Q: What does DFT-PBEsol give for Ca2PtO4 (Cmmm)?
A: The shear modulus (Hill average) is 51.49 GPa, the Young's modulus (Hill average) is 132.7 GPa, the Poisson's ratio (Hill average) is 0.288, the longitudinal speed of sound in a polycrystal is 5.545 km/s and the transverse speed of sound in a polycrystal is 3.024 km/s.

Q: What does DFT-HSE06 give for cubic NiAlGe (F-43m) (+1.6% uniaxial strain along [110])?
A: The density of states within about 0.2 eV of the Fermi level is 0.271 states/eV per atom, the mean Fermi velocity is 11.08 10⁵ m/s, the energy relative to the unstrained cell is 1.265 meV/atom and the uniaxial stress, positive in tension is 2.359 GPa.